DFT results

Cd3Zn2Te4Se [Cm], at 3 GPa
functional: SG4
conduction-band effective mass: 0.07 m₀

C₂₆H₈I₂F₁₄N₂O₄ [P1̄]
functional: HISS+SOC
conduction-band effective mass: 2.93 m₀

Zn₃MgSe₄ [P4̄3m]
functional: HSE06
conduction-band effective mass: 0.15 m₀

ZrTiO4 [P2/c], -3% biaxial strain in the (010) plane, other dimensions held
functional: r2SCAN
conduction-band effective mass: 1.89 m₀

PbHOBr [P6₃mc]
functional: LDA
conduction-band effective mass: 0.42 m₀

TiSr₄GeO₈ [Cmmm]
functional: r2SCAN
remark: doubtful
conduction-band effective mass: 1.76 m₀

orthorhombic tritantalum pentanitride, +1% biaxial strain in the (100) plane
functional: PBEsol
conduction-band effective mass: 0.39 m₀

CdAl2Te4 [P-42m]
functional: LDA
conduction-band effective mass: 0.27 m₀